DFT results

When orthorhombic Zr(CN2)2 (#58) is calculated with r2SCAN+rVV10, the density is 2.79 g/cm³, the energy above competing phases is 117 meV/atom and the cohesive energy is 6.36 eV/atom.

We ran r²SCAN on monoclinic zinc hafnium oxide (ZnHfO3) (#7) and found that its density is 8.47 g/cm³, its energy above competing phases is 28 meV/atom and its cohesive energy is 6.18 eV/atom.

We ran r2SCAN+rVV10 on triclinic AgAuO·H2O (#1) and found that its density is 8.78 g/cm³, its energy above competing phases is 40 meV/atom and its states at Fermi level is 0.07 per eV per atom.

When rhombohedral Sr2Ga2Si3O9 (#146) is calculated with r²SCAN, the density is 3.61 g/cm³, the energy above competing phases is 194 meV/atom and the cohesive energy is 5.67 eV/atom.

We ran r2SCAN+rVV10 on monoclinic hafnium tungsten oxide (HfW2O6) (#14) and found that its density is 10.39 g/cm³, its energy above competing phases is 26 meV/atom, its cohesive energy is 7.20 eV/atom and its states at Fermi level is 0.09 per eV per atom.

When Ta2Ru3 (P-1) is calculated with r²SCAN, the density is 14.40 g/cm³, the energy above competing phases is 100 meV/atom, the cohesive energy is 7.29 eV/atom and the states at Fermi level is 0.58 per eV per atom.

We ran r²SCAN on orthorhombic SrGePN3 (#19) and found that its density is 4.77 g/cm³, its energy above competing phases is 147 meV/atom and its cohesive energy is 4.64 eV/atom.

When monoclinic nickel gold zirconium oxide (NiAu2ZrO4) (#15) is calculated with r2SCAN+U, the density is 9.40 g/cm³ and the energy above competing phases is 100 meV/atom.